- SH⁻ + Sc(SH) fragmentation channel in DEA to gaseous Sc(SH)2: CCSD(T)//ωB97X-D3(BJ) (remark: not checked against measurements; a ground state's spin is unsure) thermochemical onset at 0 K 1.59 eV
- the gas-phase dissociative ionization e⁻ + Zr(OMe)2 → Zr(OMe) + OCH3⁺ (rearranged) + 2 e⁻: r2SCAN-D4//ωB97X-D3(BJ) (remark: not checked against measurements; a ground state's spin is unsure) thermochemical onset at 0 K 12.31 eV
- gas-phase dissociative electron attachment e⁻ + ZrCpCl2 → ZrCpCl⁻ + Cl: r2SCAN-D4//ωB97X-D3(BJ) (remark: not checked against measurements; a ground state's spin is unsure) thermochemical onset at 0 K 4.21 eV
- electron-attachment-induced cleavage of vapor-phase CuH2 into neutral CuH and the atomic hydrogen anion: ωB97M-V//ωB97X-D3(BJ) (remark: not checked against measurements) thermochemical onset at 0 K 0.55 eV